When AcAgSe2 (space group P21/c) is calculated with DFT (r2SCAN), the average volume per atom is 27.2 Å³/atom.